First-principles data

transition-state theory on r2SCAN+rVV10 run on Si(111) with one H bonded to every outermost Si atom, etch step (*Si)3SiH + HF(g) → (*Si)3SiF + H2(g) (HF replacing H), cell area 1.15 nm² (remark: this method missed its lab check on barriers) finished: log10 of the rate in s⁻¹ at which a free site reacts over the barrier with the gas at 1 Torr, 25 °C = -15.8, log10 of the rate in s⁻¹ at which a free site reacts over the barrier with the gas at 1 Torr, 250 °C = -7.5, log10 of the rate in s⁻¹ at which a free site reacts over the barrier with the gas at 1 Torr, 600 °C = -3.1, log10(k/s⁻¹) from the adsorbed state at 25 °C = -9.0
DFT (r2SCAN) run on wurtzite-structure GaN containing 16.7 at.% calcium and 16.7 at.% silicon relative to total cations, film orientation (0001), -2% biaxial strain, single quasi-random Ga32Ca8Si8N48 supercell, mono-domain (remark: not checked against measurements) finished: C11 = 305 GPa, C12 = 141 GPa, C13 = 101 GPa, C33 = 308 GPa, C44 = 70 GPa
ωB97X-D3(BJ) run on gaseous ZnEtCl⁺, doublet, cation of: chloro(ethyl)zinc finished: net atomic charge of zinc in the Hirshfeld scheme = 0.73 e, Hirshfeld (stockholder) charge of the coordinated ethyl group = 0.43 e, net atomic charge of chlorine in the Hirshfeld scheme = -0.15 e, Hirshfeld spin population on the Zn atom = 0.20, Hirshfeld spin density on the ethyl group = 0.74, Hirshfeld spin population on the Cl atom = 0.06
hybrid DFT (HSE06) run on C (Fd-3m, #227), interstitial Cl diffusion, path: the lowest for long-range travel, charge -1 (remark: a change of spin could lower the barrier; the same calculation in r2SCAN missed its lab check) finished: minimum eigenvalue of ΔPij = Pij(saddle) − ⟨Pij(ground state)⟩, averaged over orientations, P being the elastic dipole tensor (positive for expansion) = -19.4 eV, middle principal value of the elastic dipole difference between the transition state and the orientational average of the ground state, positive for expansion = 14.2 eV, largest eigenvalue of ΔPij = Pij(saddle) − ⟨Pij(ground state)⟩ averaged over orientations (positive for lattice expansion) = 16.9 eV
DFT (r2SCAN) run on rock-salt TiN (Fm-3m), S on N's site (remark: not checked against measurements) finished: diagonal component of the isotropic elastic dipole tensor, P11 = P22 = P33 (positive for lattice expansion) = 20.7 eV
ωB97M-V//ωB97X-D3(BJ) run on gas-phase dissociative electron attachment e⁻ + GeMeI → GeMe + I⁻ (remark: not checked against measurements) finished: thermochemical reaction threshold ΔE(0 K) = -0.13 eV
r2SCAN+rVV10 run on 5-atom silver nucleus on the clean MgO(100) surface, no chemical reaction with the support (remark: this method missed its lab check) finished: energy of the heaped or upright form less the flat-lying form = 0.10 eV
hybrid DFT (HSE06) run on 4H-SiC (P63mc, #186), Mg replacing Si (Mg(Si)), quasi-cubic Si site, spin moment 3 μB in charge state +1 and 2 μB in charge state 0 (remark: such barriers missed their lab check, and real ones can be far lower) finished: height of the crossing point above the initial-state minimum in the configuration coordinate diagram, hole capture at q = 0 = 0.00 eV, hole capture barrier from Marcus theory (initial charge state 0) = 0.00 eV
transition-state theory on HSE06-D3(BJ)//r2SCAN+rVV10 run on a-SiO2 (4.1 OH/nm²), reaction [C2H3O2]* + Ru(cymene)(chd) → [C2H3O2]Ru(cymene)* + chd (Ru(cymene)(chd) = (1,3-cyclohexadiene)(p-cymene)ruthenium) at a full inhibitor layer of acetic acid (bound by AcOH + OH* → C2H3O2* + H2O; 3.4 per nm²), less one molecule per cell,, 10 Pa gas pressure, 1.45 nm² cell (remark: not checked against measurements; from a constrained structure, not a true saddle; one patch of a glass that a learned potential made; the slab has a lower form; the true top may be higher; with estimated vibrations) finished: log10 of the net rate per site in s⁻¹ at 150 °C, ignoring competing reactions = -31.7, log10 of the net rate per site in s⁻¹ at 250 °C, ignoring competing reactions = -26.1, log10 of the net rate per site in s⁻¹ at 350 °C, ignoring competing reactions = -22.3
r2SCAN+rVV10 run on HfO2 in the tetragonal P42/nmc structure with Sc replacing 6.25% of the cations, charge-balanced by vacancies on 1.56% of the O sites, in-plane lattice fixed to the polar phase's (001) plane at -3% biaxial strain, most stable orientation of this phase, one Hf30Sc2O63 special quasirandom structure finished: mass per unit volume = 10.443 g/cc, effective IR-active phonon frequency = 201 cm⁻¹
HSE06 on r2SCAN geometries run on amorphous GaZnO_x (Ga/Zn = 1/5), O atom (bonded to 4 Zn; 1.99 Å from the defect) at interstitial H (charge -1; as a hydroxyl; nearest metals Zn at 2.3 Å, Zn at 2.4 Å, Ga at 2.5 Å, Zn at 2.5 Å and Zn at 2.6 Å) (remark: such values missed their lab check; a learned potential made the glass; it may ionize in a larger cell; metals trap two of the electrons, and in HSE06 such forms are almost never as stable as charge +1; includes a lasting rearrangement of the glass) finished: nuclear quadrupole coupling constant C_Q of ¹⁷O = -1.69 MHz
transition-state theory on ωB97M-V//PBE0-D3(BJ) run on gas-phase reaction P(iPr)3 → PH(iPr)2 + propene (remark: not checked against measurements) finished: base-10 logarithm of the high-pressure limiting rate constant (in s⁻¹) at 200 °C = -20.2, base-10 logarithm of the high-pressure limiting rate constant (in s⁻¹) at 300 °C = -14.3, base-10 logarithm of the high-pressure limiting rate constant (in s⁻¹) at 400 °C = -10.1